Calculated properties

1. amorphous-phase HfF4, ligand transfer F* + SOCl2 → Cl* + SOFCl, which hands Cl to a top Hf atom (originally bonded to 6 F), 1.39 nm² surface cell: r2SCAN+rVV10 (remark: this method missed its lab check on barriers; a lower path may exist; one site of one small amorphous model; the barrier may be largely the molecule's release from another site) activation energy from the adsorbed state 0.74 eV, transition-state energy vs. reactants at infinite separation -0.21 eV, reverse activation barrier relative to the adsorbed products 0.14 eV, overall activation energy with desorption included, taken as the largest climb from any state to a later one 1.08 eV
2. a-InGaO (In:Ga = 2:1), In atom (bonded to 6 O; 2.07 Å from the defect) at an O vacancy (charge +2; the missing O was bonded to 2 In and 1 Ga; nearest metals In at 2.0 Å, In at 2.1 Å, Ga at 2.4 Å, In at 2.9 Å and Ga at 3.4 Å): LAK on r2SCAN geometries (remark: such values missed their lab check, which had only other elements; a learned potential made the glass; includes a lasting rearrangement of the glass) nuclear quadrupole interaction constant C_Q(¹¹⁵In) 173 MHz
3. Rh_1 on monolayer MoSe2: DFT (PBEsol) (remark: the same calculation in r2SCAN+rVV10 missed its lab check on metal adatoms) adsorption energy relative to the free atom (negative = bound) -3.542 eV
4. gaseous Si(CH2Ph)F3, name: (benzyl)trifluorosilane: binary-encounter-Bethe (BEB) theory on G0W0 levels//ωB97X-D3(BJ) (remark: this method missed its lab check) maximum total electron ionization cross section σ_max 21.5 Å²
5. 4H-silicon carbide, vacancy–Ti defect pair (V_C–Ti_Si), charge-state-specific ground-state geometry: DD-r2SCAN (remark: not checked against measurements) relaxation volume ΔV_rel of the +1 charge state, Fermi energy at the valence band edge 1.0 Å³, trace of the relaxation volume tensor for q = +1, EF at the CBM 1.5 Å³, dΔE_f/dε for (001) in-plane biaxial strain (positive in tension), q = +1, εF = 0 at the VBM -63 meV/%, strain sensitivity of the defect formation energy under [100] uniaxial tensile stress, signed minimum over orientations (q = +1, Fermi level at VBM) -49 meV/%, max. dE_f/dε over orientations (uniaxial stress ∥ [100], tensile ε > 0, q = +1, EF = E_VBM) 23 meV/%
6. CHCHCCCHCHC* fragmentation step giving CCHCHCC* + C2H2* on an Ir(100) slab: RPBE//rev-vdW-DF2 (remark: not checked against measurements) ΔE of reaction with adsorbates at infinite separation -0.10 eV
7. Ni(N,N,N',N'-tetramethylethylenediamine)Cl2* + Al(CH3)2* → Ni(N,N,N',N'-tetramethylethylenediamine)Cl* + Al(CH3)2Cl* on Al-terminated NiAl(100), tmeda: tetramethylethylenediamine: RPBE//rev-vdW-DF2 (remark: this method puts whole depositions too far uphill) ΔE of reaction with adsorbates at infinite separation -0.15 eV
8. diamond cubic Si in Fd-3m, In on Si's site next to interstitial Co, charge 0, spin 1, about C3v symmetry: r2SCAN on HSE06 geometries integrated spin density summed over all Co sites 1.63 electrons, integrated spin density summed over all In sites 0.07 electrons, integrated spin density summed over all Si sites 0.30 electrons
9. gas-phase protolysis SiH(N(CH3)2)3 + PH3 → CH3N(CH3)Si(N(CH3)2)(PH2)N(CH3)CH3 + H2: ωB97M-V//ωB97X-D3(BJ) (remark: this method missed its lab check on activation energies) 298 K activation enthalpy for the singlet channel measured from the separated-reactant asymptote 249.2 kJ/mol
10. O interstitial near the amorphous HfO2/amorphous InGaZn4O7 interface, 4.0 Å from interface 2 in a-InGaZn4O7, bonded to 1 O for q = +2 and to 4 Zn for q = -2: hybrid DFT (HSE06) (remark: one site in one model) net spin magnetic moment in charge state -1 1 Bohr magnetons, d_min of the O atom (bond to Zn, q = -1) 1.971 Å, IAO charge on the oxygen atom (q = -1) -0.93 e, Hirshfeld spin population of the most spin-polarized atom, O, charge state -1 0.69 Bohr magnetons
11. (101) surface of α-cristobalite SiO2 with 4.9 Q³ silanols/nm², band of the antisymmetric C-H stretch of CH3 bonded to N (the higher in wavenumber of 2 such; 5 modes per cell) at the reacting site after the step O-SiMe3* + Sn(NMe2)4 → O-Sn(NMe2)3* + SiMe3(NMe2) (earlier: SiMe3(NMe2) binds at O-H and loses NMe2 as HNMe2), cell area 1.6 nm²: rev-vdW-DF2 (remark: not checked against measurements; the product may have lower forms) infrared band strength per cell for out-of-plane polarisation 6.5 km/mol
12. a regular O atom (as a self-trapping site) near the interface of amorphous HfO2 on amorphous SiO2, 4.6 Å into the amorphous HfO2 from interface 2, at a site bonded to 2 Hf: hybrid DFT (HSE06) (remark: one site in one model; this method missed its lab check) isotropic 17O hyperfine splitting constant of the atom bearing the most spin density, in the +1 charge state -49.3 MHz
13. clean diamond(001)-2×1, neutral As atom on C's site, 1.01 nm² cell: HSE06-D3(BJ)//r2SCAN+rVV10 (remark: r2SCAN+rVV10 missed its lab check; a carrier lies partly on the slab's underside; its electronic state is in doubt; the reference's carrier lies at the surface, so it depends on that one's depth) energy change on moving the atom from the ninth to the second layer -4.10 eV, E(layer 3, between dimer rows) − E(layer 9) -3.21 eV, energy of the atom in the fourth layer between the dimer rows relative to the ninth layer -2.29 eV, E(layer 4, under a dimer row) − E(layer 9) 0.29 eV, segregation energy to the 6th atomic layer from the 9th (negative = energetically favored) -0.45 eV
14. Ru(CO)4 adsorbed on O-precovered Ru(0001) with 10.1 O atoms per nm², surface cell area 1.59 nm²: RPBE//rev-vdW-DF2 (remark: the same calculation in rev-vdW-DF2 missed its lab check on clean surfaces; a ligand is bound by another atom than usual) energy of adsorption (negative = exothermic) -0.61 eV
15. strontium fluoride (SrF2) in Fm-3m, CaF2-type, under uniaxial tensile stress along [100]: DFT (r2SCAN) effective elastic modulus of the slowest sound wave at tensile strain ε = 10% 22.4 GPa, effective elastic modulus of the slowest sound wave at tensile strain ε = 15% 14.1 GPa
16. Ge(100)-(2×1), with one SH and one H on each dimer, and every SH on the same side of the row, band of the bend of GeH bonded to three Ge (2 modes per cell) at the reacting site after the step S-H* + MoO2Cl2 → S-MoO2Cl* + HCl, 1.3 nm² cell: rev-vdW-DF2 (remark: not checked against measurements; the product may have lower forms) infrared band strength per cell for out-of-plane polarisation 0.2 km/mol
17. amorphous indium gallium zinc oxide with an atomic ratio of In:Ga:Zn = 1:4:1, O atom (bonded to 2 Ga and 1 Zn; 2.88 Å from the defect) at an O vacancy with one H 2.5 Å away (charge +1; as H on metal; the missing O was bonded to 3 Ga; the metals nearest to the vacant site are Ga at 1.8 Å, Ga at 2.2 Å, Ga at 2.3 Å, Zn at 2.8 Å and Ga at 3.1 Å): DFT (r2SCAN) (remark: not checked against measurements; a learned potential made the glass; without the cell's charged background, about 0.2 eV higher per unit of positive charge; with the core hole its sign may differ) O 1s BE shift (initial state only) vs. mean O BE of the defect-free film -0.04 eV, ΔEB(O 1s, initial state) with respect to the same site in the defect-free cell -0.13 eV
18. reaction of HF with SiF3–OSi(OH)3 (model compound for SiO2) that cleaves the Si–O linkage in aqueous solution, etchant at 1 mol/L, no additional explicit waters, associative path: r2SCAN-D4/SMD//B3LYP-D4 (remark: this method missed its lab check; no saddle was found, so a constrained structure stands in for it) ΔG(isolated reactants → transition state 2) for cleavage of the Si–O bond at 25 °C 11.2 kJ/mol
19. a-GaZnO (Ga:Zn = 5:1), Ga atom (bonded to 4 O at 1.84 to 1.89 Å) (the higher in coupling of 2 such), undefected host, quenched structure no. 7: HSE06 on r2SCAN geometries (remark: such values missed their lab check; a learned potential made the glass) quadrupole interaction constant C_Q of the ⁷¹Ga nucleus 15.6 MHz
20. platinum dialuminide (PtAl2) in Fm-3m, rearranged defect that replaces one Al with C: PBEsol + defect scattering theory (remark: not checked against measurements; less reliable, as a host atom has left its site) dρ_0/dc (c → 0) 14.7 μΩ cm per at.%
21. tetragonal strontium titanate in I4/mcm, Hg-on-Ti substitution, total magnetization (μB): 1 for q = -1, 0 for q = -2: hybrid DFT (HSE06) (remark: one charge is never the lowest (negative U); the carrier changes its orbital on the way; depends on the cell's size; may include a distortion of the host itself; from an extrapolated curve; such barriers missed their lab check, and real ones can be far lower) hole capture barrier Eb (classical, CCD, initial charge state q = -2) 0.00 eV
22. IGZO (InGaZnO4), O recoil, layered, Ga/Zn-ordered, axes b < a < c, PKA bonded to 1 Ga and 3 In, 182-atom supercell, 0 K, recoil ~3° off [-100], 28° from the closest bond direction, impact parameter 1.1 Å to the In atom 2.0 Å ahead, single trajectory, recoil energy 22.6 eV: r2SCAN molecular dynamics (remark: may be off, as a trajectory didn't conserve energy well) t(E_pot,max) 122.2 fs, PKA displacement at the potential energy maximum 2.52 Å, shortest Ga-Ga interatomic distance in the supercell during the trajectory 2.69 Å, d_min(Ga–In) reached in the cell 2.88 Å, d_min(Ga–O) reached in the cell 1.46 Å, d_min(Ga–Zn) reached in the cell 2.76 Å
23. amorphous In-Zn oxide (In:Zn = 5:1), O atom (of a hydroxyl; neighbours In at 2.22 Å (which has 6 O), In at 2.29 Å (5 O), In at 2.40 Å (6 O); H at 0.972 Å; 0.97 Å from the defect) at interstitial H (charge -1; as a hydroxyl; nearest metals Zn at 2.6 Å, In at 2.6 Å, In at 2.7 Å, In at 2.8 Å and In at 2.8 Å): HSE06 on r2SCAN geometries (remark: such values missed their lab check; a learned potential made the glass; it may ionize in a larger cell; metals trap two of the electrons, and in HSE06 such forms are almost never as stable as charge +1; includes a lasting rearrangement of the glass) ¹⁷O NMR quadrupolar coupling parameter C_Q -6.15 MHz, electric field gradient asymmetry parameter 0.19
24. gallium nitride (GaN), Mn–Be defect pair (Mn_Ga–Be_Ga), charge +1, spin 1, about Cs symmetry, nucleus: Ga with 4 N at 1.93 to 2.02 Å, 3.2 Å from the atom with the most spin, mean of 2 alike: r2SCAN on HSE06 geometries (remark: the isotropic part lacks core polarization; in a test radical the isotropic part was over 25% off the all-electron value) isotropic hf interaction constant a of ⁶⁹Ga 29.1 MHz, ⁶⁹Ga anisotropic hyperfine parameter b (A∥ = a + 2b) 1.90 MHz
25. metal-insulator-metal stack (amorphous Ta2O5, TiN(001) electrodes, O excess of 5.2 atoms/nm²), O atom (bonded to 2 Ta at 1.88 to 1.97 Å with an angle of 138°; 2.5 Å from the defect's centre; 4.1 Å into the amorphous Ta2O5 from the electrode's outer plane) at interstitial O (1.8 Å into the amorphous Ta2O5 from the electrode's outer plane) in a stack: r2SCAN ΔSCF (remark: atoms' shifts narrowly missed their lab check; one small model of the interface; includes a wider rearrangement of the stack) O 1s core-level shift (CLS) referenced to the same atom in the defect-free cell -0.54 eV
26. isolated Pb atom on substrate-free 1H-WS2 single layer with a same-side S vacancy pair on nearest-neighbour sites of the upper face, as adsorbed, bottom-side approach: r2SCAN+rVV10 (remark: this method missed its lab check) height relative to the layer mid-plane (negative below) -3.83 Å
27. a free-standing (001) film of 10 cation layers cut from rutile (P42/mnm) GeO2, 2×2 cell, with 4 H2O taken up on each face per 78 Å² cell: one-shot HSE06 on r2SCAN+rVV10 orbitals and geometries (remark: the same calculation in r2SCAN+rVV10 missed its lab check) E_surf (mean of both faces, relative to the crystal and free H2O at 0 K) 0.50 J m⁻², mean H2O uptake energy per molecule, relative to the adsorbate-free film (negative if downhill) -2.036 eV
28. AlN (10-10) facet with one Al–NH2 bond per top Al and one N–H bond per top N, reaction N-H* + Ti(OiPr)4 → N-Ti(OiPr)3* + iPrOH (first ligand exchange), 0.93 nm² supercell: HSE06-D3(BJ)//r2SCAN+rVV10 computed energy gap of the unreacted thin slab including surface states 4.90 eV, slab HOMO energy vs. vacuum before reaction -5.94 eV, vacuum-referenced LUMO level of the slab prior to the reaction -1.05 eV, computed final-state band gap Eg of the thin slab (with surface states, without any gas-phase product) 4.78 eV, post-reaction HOMO level of the slab relative to E_vac (any gaseous by-product removed) -6.24 eV, lowest unoccupied orbital energy of the slab on the vacuum scale after the step, once any gaseous product has left -1.46 eV
29. W in Im-3m, interstitial Ar, most stable site, Ar next to 4 W: DFT (r2SCAN) lowest of the three local vibrational mode energies of Ar (host atoms fixed) 42 meV, ħω_2 of Ar in the frozen host (ω1 ≤ ω2 ≤ ω3) 57 meV, vibrational quantum hν of Ar in a rigid host (stiffest of three modes) 57 meV
30. bare ZrN(100), ordered monolayer of the thiol C8H18S (R-SH → RS* + ½ H2, R = octyl), 3.82 molecules per nm², 2 per cell: r2SCAN+rVV10 on rev-vdW-DF2 geometries (remark: this kind of calculation missed its lab check; such changes were mostly too negative) ΔΦ 1.10 eV
31. the reaction TiCl4* → TiCl3* + Cl* on Al-terminated γ-TiAl(110) precovered with 8.8 Cl per nm², 1.37 nm² cell: harmonic transition-state theory on RPBE//rev-vdW-DF2 (remark: the surface itself rearranges; the layer has a lower arrangement that the search missed; the layer rearranges into a higher form than its reference, and a lower one may exist; the search may have missed a lower arrangement of the layer; may include a further rebuilding of the surface; the layer is metastable; only an estimate, as no saddle converged; may be too fast, as any rise to the separated fragments isn't counted; the reactant is unbound in this method, so this means little) log10(kf/s⁻¹) at 200 °C -31.1, log10(kf/s⁻¹) at 300 °C -23.7, log10(kf/s⁻¹) at 400 °C -18.6
32. amorphous indium gallium zinc oxide with an atomic ratio of In:Ga:Zn = 3:2:1, Ga atom (neighbours O at 1.85, 1.88 and 1.89 Å; H at 1.64 Å; nearest metal Zn at 3.03 Å; 1.64 Å from the defect) at an O vacancy holding one H (charge +1; as H on metal; the missing O was bonded to 1 Ga and 3 Zn; nearest metals Ga at 1.8 Å, Zn at 2.1 Å, Zn at 2.4 Å, Zn at 2.5 Å and In at 3.2 Å): r2SCAN ΔSCF (remark: not checked against measurements; a learned potential made the glass; without the cell's charged background, about 0.2 eV higher per unit of positive charge) ΔEB(Ga 2p) with respect to the pristine-film Ga average 0.10 eV